a-Ta$_2$O$_5$ (4.7 OH/nm²), surface Ta atom (bonded to 5 O, and to O of the adsorbate; 3.8 Å below the adsorbate-free surface's top heavy atom) beside intact adsorbed MeOH, θ = 0.79 nm⁻² by r2SCAN+rVV10 (remark: one small patch, and a learned potential made the glass; the surface is metastable, as it has a lower form) => minimum bond distance r$_{min}$(Ta–O) 1.86 Å, largest bond length d(Ta–O) 2.00 Å, substrate–adsorbate bond distance d(Ta–O) 2.32 Å
O at a subsurface interstitial site of Ir(111), 9 O adatoms per cell (15.5 nm⁻²), the most weakly bound one moved to its preferred site between 2.15 and 4.3 Å deep while the rest remain adsorbed by rev-vdW-DF2 => height of the oxygen atom over the uppermost atoms of the pristine surface -3.69 Å, d$_{min}$(O–Ir) 1.95 Å, nearest-neighbor O–O distance between this atom and the rest of the layer 5.34 Å, atoms-in-molecules (AIM) charge of oxygen -0.85 e
a-Ga-Zn-O (cation ratio Ga:Zn = 1:2), O atom (bonded to 2 Ga and 2 Zn at 1.89 to 2.06 Å), quenched, defect-free, sample ID 3 by r2SCAN with semicore states (remark: such values missed their lab check; a learned potential made the glass) => ¹⁷O quadrupolar coupling constant C_Q -1.50 MHz
polar orthorhombic ZrO$_2$ (space group Pca2₁), polar-phase (011) in-plane lattice, ε$_∥$ = +3%, this phase in its lowest-energy epitaxial orientation by r2SCAN+rVV10 => cell volume per cation 35.18 Å^3, σ$_{in}$-plane, mean (+ tensile, − compressive) 9.0 GPa
reaction CpH* → (Cp)* + H* on Al/Cu-terminated η2-CuAl(001) (axes b < c < a) by RPBE//rev-vdW-DF2 => forward activation barrier from the adsorbed reactant 0.81 eV, E$_{TS}$ relative to the gas-phase reactant 0.19 eV
vacuum-separated Hf$_{0.5}$Zr$_{0.5}$O$_2$ (010) slab containing 2 cation planes and constructed from the non-centrosymmetric orthorhombic structure (space group Pca2_1), polar axis along c, alternating Hf and Zr planes, 2 H$_2$O adsorbed per 27 Å² surface cell on each side by r2SCAN+rVV10 (remark: not checked against measurements) => cation interlayer relaxation Δd_1,2 vs. bulk (counted from the surface inward, top and bottom averaged) -1.7 %
a-In-Zn-O (cation ratio In:Zn = 1:2), In atom (bonded to 6 O at 2.07 to 2.47 Å), quenched, defect-free, sample ID 3 by r2SCAN with semicore states (remark: such values missed their lab check, which had only other elements; a learned potential made the glass) => ¹¹⁵In NQCC (C_Q) 369 MHz
CH$_2$CHCH adsorbate on RhSi(011) in the MnP structure type (axis setting b < a < c), Si-terminated and precovered with 10.1 Si atoms per nm², surface cell area 1.58 nm² by rev-vdW-DF2 (remark: the search may have missed a lower arrangement of the layer) => d(C_ads–Si_surf), shortest 1.92 Å, longest C-H bond length in the adsorbate 1.11 Å, r$_{max}$(C–C), adsorbate-internal bonds 1.54 Å
amorphous InGaZnO$_4$ with a surface OH density of 6.9 nm⁻², band of the Si-O stretch of O bonded to Ga and Si (mixed with the Si-O stretch of OH bonded to Si; one mode per cell) at the reacting site after the step O-Si(SiCl3)Cl2* + H2O → O-Si(SiCl3)Cl(OH)* + HCl (earlier: Si2Cl6 binds at O-H and loses Cl as HCl; SiCl3 = trichlorosilyl), cell area 1.2 nm² by DFT-PBEsol (remark: not checked against measurements; one small patch, and a learned potential made the glass; another conformer than in r2SCAN+rVV10; the product may have lower forms; rough, from few k-points) => absolute IR intensity A per cell (E ∥ surface, both directions summed) 360 km/mol
beta-carborundum, interstitial manganese, charge state +2, 5 unpaired electrons, free-carrier scattering neglected by PBEsol (partly with r2SCAN force constants) + T-matrix and Boltzmann transport (remark: the same calculation in r2SCAN missed its lab check on dopants that give free carriers; the defect's scattering is probably a little low; leaves out scattering by the defect's spin or reorientation; may not be converged in the phonon mesh) => concentration of defects at which the phonon thermal conductivity at room temperature falls by 10% 4.2e+18 cm⁻³, concentration of defects at which the phonon thermal conductivity at room temperature falls by 50% 6.6e+19 cm⁻³
gallium mononitride, complex formed by zinc at the gallium position and zinc at the gallium position, charge-state-specific ground-state geometry by DFT-r2SCAN (remark: the pair may not be bound; not checked against measurements) => trace of the relaxation volume tensor for q = -2, E$_F$ at the VBM 3.9 Å^3, Ω$_{rel}$ for q = -2 with E$_F$ at the conduction-band minimum -7.5 Å^3, change in formation energy per unit tensile biaxial strain in the (001) plane for charge state -2 with the Fermi level at the valence band maximum -18 meV/%, minimum ∂E$_{form}$/∂ε over orientations, uniaxial tension along [100] with lateral relaxation, charge state -2, Fermi level at E$_v$ -7 meV/%, strain coefficient of the formation energy (tension positive) for uniaxial loading along [100] with free lateral relaxation, most positive over orientations, charge -2, Fermi level at E$_V$ -5 meV/%
alpha-cristobalite SiO$_2$ (101) surface carrying 4.9 × 10¹⁴ single silanols/cm², band of the Ru-N stretch of NH bonded to N and Ru (one mode per cell) at the reacting site after the step O-Ru(EtCp)* + N2H4 → O-Ru(NHNH2)* + EtCpH (earlier: Ru(EtCp)(dmpd) binds at O-H and loses dmpd as Hdmpd; dmpd = 2,4-dimethylpentadienyl), cell area 1.6 nm² by r2SCAN+rVV10 (remark: the product may have lower forms) => average length of the bonds undergoing the stretching vibration 2.006 Å, longitudinal interatomic force constant (Cartesian IFC) of the bond 11.5 eV/Å²
splitting of surface-bound SiHCl$_3$ into surface-bound SiCl$_3$ and one hydrogen adatom on the Si termination of C54-TiSi$_2$(111) precovered with CH$_3$ at an areal density of 8.8 nm⁻², surface cell area 1.36 nm² by harmonic transition-state theory on r2SCAN+rVV10//rev-vdW-DF2 (remark: the same calculation in rev-vdW-DF2 missed its lab check on clean surfaces' barriers; the surface itself rearranges; the barrier may be too high, as the path starts above the reactants' lowest state; the layer rearranges into a higher form than its reference, and a lower one may exist; may include a further rebuilding of the surface; a lower path, on which other bonds change too, may exist; the barrier may be too low, as DFT didn't follow the whole path; may be too fast, as any rise to the separated fragments isn't counted) => log10(k$_1$/s⁻¹), forward step, T = 200 °C -5.5, log10(k$_1$/s⁻¹), forward step, T = 300 °C -2.3, log10(k$_1$/s⁻¹), forward step, T = 400 °C 0.0
a-Ga-Zn-O (cation ratio Ga:Zn = 5:1), O atom (of a hydroxyl; neighbours Ga at 1.85 Å (which has 4 O), Zn at 2.13 Å (5 O); H at 0.981 Å; 0.98 Å from the defect) at interstitial H (charge -1; as a hydroxyl; nearest metals Ga at 2.3 Å, Ga at 2.5 Å, Ga at 2.6 Å, Zn at 2.7 Å and Ga at 2.9 Å) by DFT-r2SCAN (remark: not checked against measurements; a learned potential made the glass; metals trap two of the electrons; without the cell's charged background, about 0.2 eV higher per unit of positive charge; with the core hole its sign may differ) => initial-state ΔBE(O 1s) vs. the O mean in the defect-free film 0.23 eV, initial-state chemical shift of the O 1s XPS binding energy from the same atom's defect-free value -0.20 eV
trinickel silicide (Pm$\bar{3}$m), lithium at the silicon position by RPBE on r2SCAN geometries (remark: not checked against measurements) => solution energy of Li relative to bulk Li and bulk Si 1.80 eV
the gas-phase ion-pair formation e⁻ + B(CH2SiMe3)Cl2 → B(CH2SiMe3)Cl⁺ + Cl⁻ + e⁻ by CCSD(T)//ωB97X-D3(BJ) (remark: not checked against measurements) => thermodynamic threshold energy at 0 K 7.77 eV
second TS in the aqueous Al-N bond-breaking reaction between HBr and the Al(OH)$_2$(H$_2$O)-NH$_2$ cluster model of AlN, 3 further explicit waters, etchant at 1 mol/L, its parts already together, a path on which the metal first binds the new group; at this point: Al-N breaks by B3LYP-D4/C-PCM => Al(central)–N(leaving) bond length 2.961 Å, imaginary frequency (absolute value) 144 cm^-1
amorphous 3:2:1 indium-gallium-zinc oxide, In atom (bonded to 5 O; to 6 O without the defect; 3.45 Å from the defect) at an O vacancy with one H 6.8 Å away (charge +1; as H on metal; the missing O was bonded to 2 In, 1 Ga and 1 Zn; the metals nearest to the vacant site are Zn at 1.9 Å, In at 1.9 Å, Ga at 2.3 Å, In at 2.5 Å and In at 3.4 Å) by DFT-r2SCAN (remark: not checked against measurements; a learned potential made the glass; includes a lasting rearrangement of the glass; without the cell's charged background, about 0.2 eV higher per unit of positive charge; with the core hole its sign may differ) => initial-state ΔBE(In 1s) vs. the In mean in the defect-free film 0.24 eV, initial-state chemical shift of the In 1s XPS binding energy from the same atom's defect-free value 0.01 eV
O interstitial near the amorphous SiO$_2$/amorphous InGaZnO$_4$ interface, interface 1, depth 5.1 Å (a-InGaZnO$_4$), coordinated by 1 O at charge +2 and by 1 Ga, 1 In, 1 Zn at charge 0 by DFT-r2SCAN (remark: one site in one model; a metastable level in HSE06; the glass itself may hold the carrier; includes a wider rearrangement of the stack; not converged with the cell's size; its depth differs with its charge; the same calculation in HSE06 missed its lab check) => thermodynamic charge-state transition energy (+2/+1) measured from the valence band top of amorphous InGaZnO$_4$ 0.93 eV
gaseous Te(tBu)Cl, name: (tert-butyl)chlorotellurium by G0W0@ωB97X-D3(BJ)//ωB97X-D3(BJ) (remark: not checked against measurements) => electron binding energy of occupied level 8, numbered downward from the highest with degenerate levels taken together 14.2 eV, electron binding energy of occupied level 9, numbered downward from the highest with degenerate levels taken together 15.5 eV, electron binding energy of occupied level 10, numbered downward from the highest with degenerate levels taken together 15.7 eV, electron binding energy of occupied level 11, numbered downward from the highest with degenerate levels taken together 17.9 eV, electron binding energy of occupied level 12, numbered downward from the highest with degenerate levels taken together 19.8 eV, electron binding energy of occupied level 13, numbered downward from the highest with degenerate levels taken together 22.7 eV
the reaction cyclo[CH(SiI)CHCHCHCH]* → (Cp)* + SiI* on Si-terminated HfSi(210) (axes b < c < a) by RPBE//rev-vdW-DF2 (remark: the saddle has no imaginary mode on a rigid slab) => forward activation barrier from the adsorbed reactant 0.62 eV
the transition state of the gas-phase abstraction Rh(Me-amd)(CO)2 + NH2 → Rh(CH3NC(CH2)NCH3)(CO)2 + NH3, doublet path; Me-amd: N,N'-dimethylacetamidinate by ωB97X-D3(BJ) => length of the breaking C–H bond 1.30 Å, bond order (Mayer) of the C–H bond undergoing cleavage 0.57, incipient N–H bond distance 1.30 Å, Mayer bond index for the forming N-H bond 0.49
the gas-phase ligand exchange SiH(CH3)3 + SiH4 → SiH2(CH3)2 + SiH3CH3 by CCSD(T)//ωB97X-D3(BJ) (remark: not checked against measurements) => enthalpy of reaction at 298 K 4.8 kJ/mol
ethanol on bare InAs(110), coverage 0.64 × 10¹⁴ cm⁻², molecular state by r2SCAN+rVV10 => E$_{def}$(surface) 0.08 eV, E$_{def}$(adsorbate) 0.03 eV, ΔE$_{int}$ of the deformed adsorbate and slab -1.11 eV, E$_c$^nl contribution to E$_{ads}$ -0.21 eV
CpH/Al-terminated NiAl(100) by detailed balance with unit sticking on RPBE//rev-vdW-DF2 (remark: the same calculation in rev-vdW-DF2 missed its lab check on binding energies) => log10(k$_{des}$/s⁻¹) at 200 °C 1.9, log10(k$_{des}$/s⁻¹) at 300 °C 4.8, log10(k$_{des}$/s⁻¹) at 400 °C 6.8
H interstitial near the Ge(001) interface with SiO$_2$, 1.0 Å from interface 2 in a-SiO$_2$, bonded to 1 O for q = +1 and to 1 O for q = -1 by DFT-HSE06 (remark: one site in one model) => total spin magnetisation in charge state +1 0.00 μB, shortest interatomic distance from the H atom to a bonded neighbour, O, charge state +1 0.969 Å, IAO partial charge on H (charge state +1) 0.44 e
bare (110)-oriented RuAl surface, ordered monolayer of the amine C10H6F17N (R-NH2 → RNH2*, R = 1H,1H,2H,2H-perfluorodecyl), coverage 2.28 molecules nm⁻², 2 per surface cell by rev-vdW-DF2 (remark: this kind of calculation missed its lab check; r2SCAN+rVV10's magnetism here may be an artefact; such tilts were far too large) => average chain tilt angle with respect to the surface normal 55.5 °
O interstitial near the amorphous HfO$_2$/amorphous InGa$_3$Zn$_2$O$_8$ interface, in a-InGa$_3$Zn$_2$O$_8$ 1.0 Å from interface 2, nearest neighbours 1 Hf + 1 In + 2 O when q = +2, 2 Hf + 1 In when q = -2 by HISS (remark: one site in one model; not converged with the cell's size; the same calculation in HSE06 missed its lab check) => disproportionation energy U_eff for 2 D^q → D^(q+1) + D^(q−1), q = +1 0.76 eV
FeCl$_2$(10$\bar{1}$4), reaction Fe* + pyridine(g) → Fe(py)* (py = pyridine) at a top Fe atom (originally bonded to 5 Cl), 1.50 nm² surface cell by HSE06-D3(BJ)//r2SCAN+rVV10 (remark: not checked against measurements) => reaction energy of the ligand uptake step -1.23 eV
amorphous 2:3:1 indium-gallium-zinc oxide, In atom (bonded to 6 O; 3.87 Å from the defect) (the higher in coupling of 2 such) at an O vacancy with one H 5.5 Å away (charge +1; as H on metal; the missing O was bonded to 1 In and 2 Ga; the metals nearest to the vacant site are Ga at 1.8 Å, Ga at 2.1 Å, In at 2.3 Å, Ga at 2.8 Å and Ga at 3.3 Å) by LAK on r2SCAN geometries (remark: such values missed their lab check, which had only other elements; a learned potential made the glass) => ¹¹⁵In NQCC (C_Q) 233 MHz
gas-phase reaction NbCl5(NCMe) → NbCl5 + MeCN, NCMe: acetonitrile by ωB97M-V//PBE0-D3(BJ) (remark: not checked against measurements) => Gibbs energy change on reaction at 298 K and 1 bar 27 kJ/mol, Gibbs energy change on reaction at 500 K and 1 bar -3 kJ/mol, Gibbs energy change on reaction at 700 K and 1 bar -33 kJ/mol
rearranged form of amorphous HfO2 with F, then modified (added HF: 1.7 per nm²), recoil ejection of HfF5 from the surface, kick along the outward normal to the group HfF5 as a whole with ligands that it shared with its neighbours, which has 1 Hf-O and 4 F-Hf bonds to the surface and whose Hf lies 1.84 Å below the highest atom, 1.19 nm² cell at 0 K, one trajectory after a recoil of 10.25 eV, the departing fragment being the kicked atoms with any ligands that hung on them, less any that have broken away by r2SCAN molecular dynamics (remark: may be off, as the trajectory didn't conserve energy well; a learned potential made the glass) => Δz of the departing fragment at 20.8 fs 0.53 Å, Δz of the departing fragment at 43.3 fs 1.02 Å, Δz of the departing fragment at 71.8 fs 1.51 Å, Δz of the departing fragment at 103.3 fs 2.01 Å, Δz of the departing fragment at 140.8 fs 2.51 Å, Δz of the departing fragment at 184.3 fs 3.14 Å